First-principles data

Ca5In2 in R-3m by r²SCAN → average Bader charge of Ca 1.24 e, average Bader charge of In -3.09 e